Computed values

Within r²SCAN+rVV10, the etch step (*Si)(*SiH)2Si(OCH3) + HCl(g) → (*Si)(*SiH)SiCl(OCH3) + *SiH2 (HCl breaking the Si-Si chain bond) on Si(110), with one H on each top Si atom (1.25 nm² cell) is found to have a zero-point correction to the activation barrier (from the adsorbed state) of -0.06 eV, a zero-point correction to the transition-state energy (relative to the separated reactants) of -0.01 eV, a zero-point correction to the adsorption energy before reaction of 0.05 eV and a zero-point correction to the reaction energy (from the separated reactants to the product) of 0.07 eV.